crystal; symmetry; case; theory; remark; result
Zn3Mo2O9; P21/m; In atom occupying a Zn lattice site (site 3 of 3), 1 in 6; DFT-r2SCAN; -; "⟨dNN⟩ (dopant site, 5-fold coordination) 2.129 Å; relative change in volume per atom 2.883 %"
LiInSi2O6 clinopyroxene; -; Al atom occupying a Si lattice site, 1 in 8; DFT-HSE06; -; "calculated largest energy gap near the Fermi level 4.457 eV; calculated HOMO-LUMO energy gap ΔEHL 0.858 eV; total magnetization of the cell 1 μ_B; largest local magnetic moment (spin contribution) 0.642 μ_B"
K2ZnF4; I4/mmm; S substituting for F (6-fold site), 1 in 20; DFT-HSE06; -; "calculated largest energy gap near the Fermi level 3.329 eV; calculated HOMO-LUMO energy gap ΔEHL 2.042 eV; total magnetization of the cell 1 μ_B; largest local magnetic moment (spin contribution) 0.625 μ_B"
ordered Hf0.5Ti0.5WSi2; Pm; Al atom occupying a Si lattice site (site 1 of 4), 1 in 16; DFT-r2SCAN; -; D(E) averaged from about 0.4 eV below to about 0.4 eV above EF 0.466 states/eV per atom
Cu8Al3; C2/m; -; DFT-HSE06; -; calculated energy gap 0.0 eV
tetragonal PbTiO3; P4mm; Se substituting for Ti, 1 in 8; PET-OMat-S (machine-learned potential); -; substitutional energy 7.6 eV
PdAg8(1 1 0) slab; I4/mmm; 12.1 Å film; DFT-PBEsol; -; D(E) averaged from about 0.2 eV below to about 0.2 eV above EF 0.243 states/eV per atom
CaCuAs; P31m; neutral Cu-on-As antisite defect (next to 3 Ca and 6 Cu), 27-atom cell; DFT-r2SCAN; -; calculated HOMO-LUMO energy gap ΔEHL 0.000 eV
SnSi2Ge3; Pm; -; r²SCAN-L; -; "calculated largest energy gap near the Fermi level 0.272 eV; calculated HOMO-LUMO energy gap ΔEHL 0.272 eV"
HfTi4NbN6; P3m1; Sn atom occupying a Ti lattice site (site 1 of 4), 1 in 16; DFT-HSE06; -; D(E) averaged from about 0.4 eV below to about 0.4 eV above EF 0.334 states/eV per atom
Rb5Cl4I; C2/m; (100) surface, 6.8 Å film; DFT-HSE06; -; "nearest-neighbor distance averaged over all atoms 3.120 Å; slab thickness d between the centres of the outermost atoms 5.320 Å; minimum distance between any two atoms 3.035 Å"
ScGeTaO6(1 0 0) slab; P42nm; 9.3 Å film; DFT-PBEsol; -; calculated direct gap Eg,dir 2.606 eV
NbV2(10-10) slab; P63/mmc; 13.1 Å film; DFT-PBEsol; -; D(E) averaged from about 0.2 eV below to about 0.2 eV above EF 1.113 states/eV per atom
Nb2Se3; -; Sb atom occupying a Nb lattice site (site 1 of 2) in a sheet, 1 in 14; r²SCAN+D3(BJ)-ATM; doubtful: the average over energy may be far from the value at the Fermi level itself, and can even change the other way; D(E) averaged from about 0.4 eV below to about 0.4 eV above EF 0.391 states/eV per atom
Ca3SnSe4; Cmmm; neutral Ca interstitial, 32-atom cell, from the pure elements; MACE-MPA-0 (machine-learned potential); doubtful; E_form 0.9 eV
WAlN2; P3m1; neutral N interstitial, 32-atom cell, from the pure elements; optB86b-vdW; doubtful: it includes the strain energy of another functional's geometry; E_form 1.4 eV